Computed values

Task: estimate the binary-encounter-Bethe (BEB) theory on Hartree-Fock orbitals with an ωB97M-V threshold result for gaseous MoCl3(PMe3) (name: trichloro(trimethylphosphine)molybdenum) (remark: not checked against measurements; Hartree-Fock's electronic state may differ from DFT's; a ground state's spin is unsure).
Answer: 50 eV total electron ionisation (EI) cross-section 24.1 Å², 70 eV total electron ionisation (EI) cross-section 25.4 Å², 100 eV total electron ionisation (EI) cross-section 24.5 Å², 200 eV total electron ionisation (EI) cross-section 19.2 Å², 500 eV total electron ionisation (EI) cross-section 11.1 Å² and 1000 eV total electron ionisation (EI) cross-section 6.71 Å²

Q: What does binary-encounter-Bethe (BEB) theory on Hartree-Fock orbitals with an ωB97M-V threshold give for gaseous Ga(OH2) (name: aquagallium) (remark: not checked against measurements)?
A: The 50 eV total electron ionisation (EI) cross-section is 7.05 Å², the 70 eV total electron ionisation (EI) cross-section is 6.97 Å², the 100 eV total electron ionisation (EI) cross-section is 6.52 Å², the 200 eV total electron ionisation (EI) cross-section is 5.09 Å², the 500 eV total electron ionisation (EI) cross-section is 3.12 Å² and the 1000 eV total electron ionisation (EI) cross-section is 1.97 Å².

Q: What does binary-encounter-Bethe (BEB) theory on Hartree-Fock orbitals with an ωB97M-V threshold give for gaseous RuCp(CO)2 (name: dicarbonyl(cyclopentadienyl)ruthenium) (remark: not checked against measurements; Hartree-Fock's electronic state may differ from DFT's)?
A: The 50 eV total electron ionisation (EI) cross-section is 18.5 Å², the 70 eV total electron ionisation (EI) cross-section is 20.1 Å², the 100 eV total electron ionisation (EI) cross-section is 20.0 Å², the 200 eV total electron ionisation (EI) cross-section is 16.5 Å², the 500 eV total electron ionisation (EI) cross-section is 10.0 Å² and the 1000 eV total electron ionisation (EI) cross-section is 6.16 Å².

Task: estimate the binary-encounter-Bethe (BEB) theory on Hartree-Fock orbitals with an ωB97M-V threshold result for gaseous Si(NH2)(NMe2)2 (name: amidobis(dimethylamido)silicon) (remark: not checked against measurements).
Answer: 50 eV total electron ionisation (EI) cross-section 20.0 Å², 70 eV total electron ionisation (EI) cross-section 21.2 Å², 100 eV total electron ionisation (EI) cross-section 20.7 Å², 200 eV total electron ionisation (EI) cross-section 16.4 Å², 500 eV total electron ionisation (EI) cross-section 9.59 Å² and 1000 eV total electron ionisation (EI) cross-section 5.81 Å²

Q: What does binary-encounter-Bethe (BEB) theory on Hartree-Fock orbitals with an ωB97M-V threshold give for gaseous BiS (name: bismuth monosulfide) (remark: not checked against measurements)?
A: The 50 eV total electron ionisation (EI) cross-section is 8.97 Å², the 70 eV total electron ionisation (EI) cross-section is 8.68 Å², the 100 eV total electron ionisation (EI) cross-section is 7.83 Å², the 200 eV total electron ionisation (EI) cross-section is 5.58 Å², the 500 eV total electron ionisation (EI) cross-section is 3.02 Å² and the 1000 eV total electron ionisation (EI) cross-section is 1.77 Å².

Q: What does binary-encounter-Bethe (BEB) theory on Hartree-Fock orbitals with an ωB97M-V threshold give for gaseous Ni(C2H4)(CO)2 (name: dicarbonyl(ethylene)nickel) (remark: not checked against measurements; its ionization threshold is unsure; Hartree-Fock's electronic state may differ from DFT's)?
A: The 50 eV total electron ionisation (EI) cross-section is 10.9 Å², the 70 eV total electron ionisation (EI) cross-section is 12.4 Å², the 100 eV total electron ionisation (EI) cross-section is 12.8 Å², the 200 eV total electron ionisation (EI) cross-section is 11.4 Å², the 500 eV total electron ionisation (EI) cross-section is 7.43 Å² and the 1000 eV total electron ionisation (EI) cross-section is 4.73 Å².

Task: estimate the binary-encounter-Bethe (BEB) theory on Hartree-Fock orbitals with an ωB97M-V threshold result for gaseous Co(C2Me2)(CO)(NO) (name: (2-butyne)(carbonyl)(nitrosyl)cobalt) (remark: not checked against measurements; its ionization threshold is unsure; Hartree-Fock's electronic state may differ from DFT's; spin-contaminated).
Answer: 50 eV total electron ionisation (EI) cross-section 14.7 Å², 70 eV total electron ionisation (EI) cross-section 16.3 Å², 100 eV total electron ionisation (EI) cross-section 16.7 Å², 200 eV total electron ionisation (EI) cross-section 14.3 Å², 500 eV total electron ionisation (EI) cross-section 8.99 Å² and 1000 eV total electron ionisation (EI) cross-section 5.63 Å²

Q: What does binary-encounter-Bethe (BEB) theory on Hartree-Fock orbitals with an ωB97M-V threshold give for gaseous Ge(dmamp)2 (name: bis(1-dimethylamino-2-methyl-2-propoxo)germanium) (remark: not checked against measurements)?
A: The 50 eV total electron ionisation (EI) cross-section is 38.6 Å², the 70 eV total electron ionisation (EI) cross-section is 41.5 Å², the 100 eV total electron ionisation (EI) cross-section is 40.8 Å², the 200 eV total electron ionisation (EI) cross-section is 32.7 Å², the 500 eV total electron ionisation (EI) cross-section is 19.3 Å² and the 1000 eV total electron ionisation (EI) cross-section is 11.7 Å².

Task: estimate the binary-encounter-Bethe (BEB) theory on Hartree-Fock orbitals with an ωB97M-V threshold result for gaseous SiMe2(SH) (name: dimethyl(sulfanyl)silicon) (remark: not checked against measurements).
Answer: 50 eV total electron ionisation (EI) cross-section 13.0 Å², 70 eV total electron ionisation (EI) cross-section 13.3 Å², 100 eV total electron ionisation (EI) cross-section 12.6 Å², 200 eV total electron ionisation (EI) cross-section 9.52 Å², 500 eV total electron ionisation (EI) cross-section 5.38 Å² and 1000 eV total electron ionisation (EI) cross-section 3.21 Å²

Q: What does binary-encounter-Bethe (BEB) theory on Hartree-Fock orbitals with an ωB97M-V threshold give for gaseous Sb(SiMe3)2 (name: bis(trimethylsilyl)antimony) (remark: not checked against measurements)?
A: The 50 eV total electron ionisation (EI) cross-section is 28.6 Å², the 70 eV total electron ionisation (EI) cross-section is 29.3 Å², the 100 eV total electron ionisation (EI) cross-section is 27.6 Å², the 200 eV total electron ionisation (EI) cross-section is 21.0 Å², the 500 eV total electron ionisation (EI) cross-section is 11.9 Å² and the 1000 eV total electron ionisation (EI) cross-section is 7.09 Å².

Task: estimate the binary-encounter-Bethe (BEB) theory on Hartree-Fock orbitals with an ωB97M-V threshold result for gaseous V(NMe2)2 (name: bis(dimethylamido)vanadium) (remark: not checked against measurements; Hartree-Fock's electronic state may differ from DFT's).
Answer: 50 eV total electron ionisation (EI) cross-section 18.5 Å², 70 eV total electron ionisation (EI) cross-section 19.7 Å², 100 eV total electron ionisation (EI) cross-section 19.3 Å², 200 eV total electron ionisation (EI) cross-section 15.5 Å², 500 eV total electron ionisation (EI) cross-section 9.25 Å² and 1000 eV total electron ionisation (EI) cross-section 5.64 Å²

Q: What does binary-encounter-Bethe (BEB) theory on Hartree-Fock orbitals with an ωB97M-V threshold give for gaseous AlMe(nBu) (name: butyl(methyl)aluminium) (remark: not checked against measurements)?
A: The 50 eV total electron ionisation (EI) cross-section is 16.7 Å², the 70 eV total electron ionisation (EI) cross-section is 17.3 Å², the 100 eV total electron ionisation (EI) cross-section is 16.5 Å², the 200 eV total electron ionisation (EI) cross-section is 12.8 Å², the 500 eV total electron ionisation (EI) cross-section is 7.31 Å² and the 1000 eV total electron ionisation (EI) cross-section is 4.39 Å².

Task: estimate the binary-encounter-Bethe (BEB) theory on Hartree-Fock orbitals with an ωB97M-V threshold result for gaseous Rh(MeCp)(cod) (name: (1,5-cyclooctadiene)(methylcyclopentadienyl)rhodium) (remark: not checked against measurements; Hartree-Fock's electronic state may differ from DFT's).
Answer: 50 eV total electron ionisation (EI) cross-section 35.9 Å², 70 eV total electron ionisation (EI) cross-section 38.1 Å², 100 eV total electron ionisation (EI) cross-section 37.2 Å², 200 eV total electron ionisation (EI) cross-section 29.7 Å², 500 eV total electron ionisation (EI) cross-section 17.5 Å² and 1000 eV total electron ionisation (EI) cross-section 10.6 Å²

Q: What does binary-encounter-Bethe (BEB) theory on Hartree-Fock orbitals with an ωB97M-V threshold give for gaseous RhCp(py) (name: (cyclopentadienyl)(pyridine)rhodium) (remark: not checked against measurements; Hartree-Fock's electronic state may differ from DFT's)?
A: The 50 eV total electron ionisation (EI) cross-section is 26.1 Å², the 70 eV total electron ionisation (EI) cross-section is 27.8 Å², the 100 eV total electron ionisation (EI) cross-section is 27.3 Å², the 200 eV total electron ionisation (EI) cross-section is 22.1 Å², the 500 eV total electron ionisation (EI) cross-section is 13.1 Å² and the 1000 eV total electron ionisation (EI) cross-section is 8.00 Å².

Q: What does binary-encounter-Bethe (BEB) theory on Hartree-Fock orbitals with an ωB97M-V threshold give for gaseous Ru(allyl)2(CO) (name: bis(allyl)(carbonyl)ruthenium) (remark: not checked against measurements; Hartree-Fock's electronic state may differ from DFT's)?
A: The 50 eV total electron ionisation (EI) cross-section is 20.6 Å², the 70 eV total electron ionisation (EI) cross-section is 22.0 Å², the 100 eV total electron ionisation (EI) cross-section is 21.7 Å², the 200 eV total electron ionisation (EI) cross-section is 17.6 Å², the 500 eV total electron ionisation (EI) cross-section is 10.5 Å² and the 1000 eV total electron ionisation (EI) cross-section is 6.39 Å².

Task: estimate the binary-encounter-Bethe (BEB) theory on Hartree-Fock orbitals with an ωB97M-V threshold result for gaseous Fe(CO)2 (name: dicarbonyliron) (remark: not checked against measurements; Hartree-Fock's electronic state may differ from DFT's).
Answer: 50 eV total electron ionisation (EI) cross-section 7.65 Å², 70 eV total electron ionisation (EI) cross-section 8.44 Å², 100 eV total electron ionisation (EI) cross-section 8.62 Å², 200 eV total electron ionisation (EI) cross-section 7.49 Å², 500 eV total electron ionisation (EI) cross-section 4.81 Å² and 1000 eV total electron ionisation (EI) cross-section 3.04 Å²

Q: What does binary-encounter-Bethe (BEB) theory on Hartree-Fock orbitals with an ωB97M-V threshold give for gaseous MoCpCl2 (name: dichloro(cyclopentadienyl)molybdenum) (remark: not checked against measurements; Hartree-Fock's electronic state may differ from DFT's)?
A: The 50 eV total electron ionisation (EI) cross-section is 19.7 Å², the 70 eV total electron ionisation (EI) cross-section is 20.8 Å², the 100 eV total electron ionisation (EI) cross-section is 20.2 Å², the 200 eV total electron ionisation (EI) cross-section is 16.0 Å², the 500 eV total electron ionisation (EI) cross-section is 9.36 Å² and the 1000 eV total electron ionisation (EI) cross-section is 5.67 Å².

Q: What does binary-encounter-Bethe (BEB) theory on Hartree-Fock orbitals with an ωB97M-V threshold give for gaseous PbF (name: lead monofluoride) (remark: not checked against measurements; too low, as an outer core shell is left out)?
A: The 50 eV total electron ionisation (EI) cross-section is 4.73 Å², the 70 eV total electron ionisation (EI) cross-section is 4.87 Å², the 100 eV total electron ionisation (EI) cross-section is 4.67 Å², the 200 eV total electron ionisation (EI) cross-section is 3.70 Å², the 500 eV total electron ionisation (EI) cross-section is 2.20 Å² and the 1000 eV total electron ionisation (EI) cross-section is 1.34 Å².

Task: estimate the binary-encounter-Bethe (BEB) theory on Hartree-Fock orbitals with an ωB97M-V threshold result for gaseous PH(NH2) (name: amidohydridophosphorus) (remark: not checked against measurements; a structure keeps a stray imaginary mode).
Answer: 50 eV total electron ionisation (EI) cross-section 6.63 Å², 70 eV total electron ionisation (EI) cross-section 6.78 Å², 100 eV total electron ionisation (EI) cross-section 6.41 Å², 200 eV total electron ionisation (EI) cross-section 4.90 Å², 500 eV total electron ionisation (EI) cross-section 2.79 Å² and 1000 eV total electron ionisation (EI) cross-section 1.67 Å²

Task: estimate the binary-encounter-Bethe (BEB) theory on Hartree-Fock orbitals with an ωB97M-V threshold result for gaseous Ru(CO)(PMe3) (name: carbonyl(trimethylphosphine)ruthenium) (remark: not checked against measurements; Hartree-Fock's electronic state may differ from DFT's; a ground state's spin is unsure).
Answer: 50 eV total electron ionisation (EI) cross-section 21.6 Å², 70 eV total electron ionisation (EI) cross-section 22.6 Å², 100 eV total electron ionisation (EI) cross-section 22.0 Å², 200 eV total electron ionisation (EI) cross-section 17.5 Å², 500 eV total electron ionisation (EI) cross-section 10.3 Å² and 1000 eV total electron ionisation (EI) cross-section 6.25 Å²

Task: estimate the binary-encounter-Bethe (BEB) theory on Hartree-Fock orbitals with an ωB97M-V threshold result for gaseous Sn(NH2) (name: amidotin) (remark: not checked against measurements).
Answer: 50 eV total electron ionisation (EI) cross-section 7.53 Å², 70 eV total electron ionisation (EI) cross-section 7.38 Å², 100 eV total electron ionisation (EI) cross-section 6.77 Å², 200 eV total electron ionisation (EI) cross-section 4.98 Å², 500 eV total electron ionisation (EI) cross-section 2.77 Å² and 1000 eV total electron ionisation (EI) cross-section 1.64 Å²

Task: estimate the binary-encounter-Bethe (BEB) theory on Hartree-Fock orbitals with an ωB97M-V threshold result for gaseous CuCp (name: (cyclopentadienyl)copper) (remark: not checked against measurements; Hartree-Fock's electronic state may differ from DFT's).
Answer: 50 eV total electron ionisation (EI) cross-section 12.2 Å², 70 eV total electron ionisation (EI) cross-section 13.2 Å², 100 eV total electron ionisation (EI) cross-section 13.3 Å², 200 eV total electron ionisation (EI) cross-section 11.4 Å², 500 eV total electron ionisation (EI) cross-section 7.28 Å² and 1000 eV total electron ionisation (EI) cross-section 4.61 Å²

Q: What does binary-encounter-Bethe (BEB) theory on Hartree-Fock orbitals with an ωB97M-V threshold give for gaseous InCl(NMe2)2 (name: chlorobis(dimethylamido)indium) (remark: not checked against measurements)?
A: The 50 eV total electron ionisation (EI) cross-section is 20.6 Å², the 70 eV total electron ionisation (EI) cross-section is 22.1 Å², the 100 eV total electron ionisation (EI) cross-section is 21.7 Å², the 200 eV total electron ionisation (EI) cross-section is 17.5 Å², the 500 eV total electron ionisation (EI) cross-section is 10.4 Å² and the 1000 eV total electron ionisation (EI) cross-section is 6.38 Å².

Q: What does binary-encounter-Bethe (BEB) theory on Hartree-Fock orbitals with an ωB97M-V threshold give for gaseous Zr(OEt)3 (name: triethoxozirconium) (remark: not checked against measurements; Hartree-Fock's electronic state may differ from DFT's)?
A: The 50 eV total electron ionisation (EI) cross-section is 23.0 Å², the 70 eV total electron ionisation (EI) cross-section is 24.8 Å², the 100 eV total electron ionisation (EI) cross-section is 24.6 Å², the 200 eV total electron ionisation (EI) cross-section is 20.0 Å², the 500 eV total electron ionisation (EI) cross-section is 12.0 Å² and the 1000 eV total electron ionisation (EI) cross-section is 7.32 Å².

Task: estimate the binary-encounter-Bethe (BEB) theory on Hartree-Fock orbitals with an ωB97M-V threshold result for gaseous Ru(acac)3 (name: tris(acetylacetonato)ruthenium) (remark: not checked against measurements; Hartree-Fock's electronic state may differ from DFT's).
Answer: 50 eV total electron ionisation (EI) cross-section 42.4 Å², 70 eV total electron ionisation (EI) cross-section 46.2 Å², 100 eV total electron ionisation (EI) cross-section 46.1 Å², 200 eV total electron ionisation (EI) cross-section 38.0 Å², 500 eV total electron ionisation (EI) cross-section 23.0 Å² and 1000 eV total electron ionisation (EI) cross-section 14.1 Å²

Q: What does binary-encounter-Bethe (BEB) theory on Hartree-Fock orbitals with an ωB97M-V threshold give for gaseous Ru(CO)3(py) (name: tricarbonyl(pyridine)ruthenium) (remark: not checked against measurements; Hartree-Fock's electronic state may differ from DFT's)?
A: The 50 eV total electron ionisation (EI) cross-section is 22.8 Å², the 70 eV total electron ionisation (EI) cross-section is 24.8 Å², the 100 eV total electron ionisation (EI) cross-section is 24.8 Å², the 200 eV total electron ionisation (EI) cross-section is 20.6 Å², the 500 eV total electron ionisation (EI) cross-section is 12.6 Å² and the 1000 eV total electron ionisation (EI) cross-section is 7.74 Å².

Q: What does binary-encounter-Bethe (BEB) theory on Hartree-Fock orbitals with an ωB97M-V threshold give for gaseous HfCl2Br (name: bromodichlorohafnium) (remark: not checked against measurements; Hartree-Fock's electronic state may differ from DFT's)?
A: The 50 eV total electron ionisation (EI) cross-section is 13.4 Å², the 70 eV total electron ionisation (EI) cross-section is 13.8 Å², the 100 eV total electron ionisation (EI) cross-section is 13.2 Å², the 200 eV total electron ionisation (EI) cross-section is 10.1 Å², the 500 eV total electron ionisation (EI) cross-section is 5.79 Å² and the 1000 eV total electron ionisation (EI) cross-section is 3.47 Å².

Task: estimate the binary-encounter-Bethe (BEB) theory on Hartree-Fock orbitals with an ωB97M-V threshold result for gaseous Ti(OMe) (name: methoxotitanium) (remark: not checked against measurements; Hartree-Fock's electronic state may differ from DFT's; a ground state's spin is unsure).
Answer: 50 eV total electron ionisation (EI) cross-section 8.64 Å², 70 eV total electron ionisation (EI) cross-section 8.93 Å², 100 eV total electron ionisation (EI) cross-section 8.65 Å², 200 eV total electron ionisation (EI) cross-section 6.95 Å², 500 eV total electron ionisation (EI) cross-section 4.17 Å² and 1000 eV total electron ionisation (EI) cross-section 2.56 Å²

Task: estimate the binary-encounter-Bethe (BEB) theory on Hartree-Fock orbitals with an ωB97M-V threshold result for gaseous HfEtCl2 (name: dichloro(ethyl)hafnium) (remark: not checked against measurements; Hartree-Fock's electronic state may differ from DFT's).
Answer: 50 eV total electron ionisation (EI) cross-section 15.3 Å², 70 eV total electron ionisation (EI) cross-section 16.0 Å², 100 eV total electron ionisation (EI) cross-section 15.4 Å², 200 eV total electron ionisation (EI) cross-section 12.0 Å², 500 eV total electron ionisation (EI) cross-section 6.92 Å² and 1000 eV total electron ionisation (EI) cross-section 4.17 Å²

Task: estimate the binary-encounter-Bethe (BEB) theory on Hartree-Fock orbitals with an ωB97M-V threshold result for gaseous MoO2(Me-amd) (name: (N,N'-dimethylacetamidinato)dioxomolybdenum) (remark: not checked against measurements; Hartree-Fock's electronic state may differ from DFT's).
Answer: 50 eV total electron ionisation (EI) cross-section 17.8 Å², 70 eV total electron ionisation (EI) cross-section 19.5 Å², 100 eV total electron ionisation (EI) cross-section 19.6 Å², 200 eV total electron ionisation (EI) cross-section 16.2 Å², 500 eV total electron ionisation (EI) cross-section 9.87 Å² and 1000 eV total electron ionisation (EI) cross-section 6.07 Å²

Task: estimate the binary-encounter-Bethe (BEB) theory on Hartree-Fock orbitals with an ωB97M-V threshold result for gaseous HfH(NMe2) (name: (dimethylamido)hydridohafnium) (remark: not checked against measurements; Hartree-Fock's electronic state may differ from DFT's; the spin-orbit correction may lower a closed shell slightly too much).
Answer: 50 eV total electron ionisation (EI) cross-section 13.5 Å², 70 eV total electron ionisation (EI) cross-section 13.8 Å², 100 eV total electron ionisation (EI) cross-section 13.0 Å², 200 eV total electron ionisation (EI) cross-section 10.1 Å², 500 eV total electron ionisation (EI) cross-section 5.80 Å² and 1000 eV total electron ionisation (EI) cross-section 3.49 Å²

Task: estimate the binary-encounter-Bethe (BEB) theory on Hartree-Fock orbitals with an ωB97M-V threshold result for gaseous Co(NMe2)2 (name: bis(dimethylamido)cobalt) (remark: not checked against measurements; its ionization threshold is unsure; Hartree-Fock's electronic state may differ from DFT's).
Answer: 50 eV total electron ionisation (EI) cross-section 17.3 Å², 70 eV total electron ionisation (EI) cross-section 18.6 Å², 100 eV total electron ionisation (EI) cross-section 18.3 Å², 200 eV total electron ionisation (EI) cross-section 15.1 Å², 500 eV total electron ionisation (EI) cross-section 9.16 Å² and 1000 eV total electron ionisation (EI) cross-section 5.65 Å²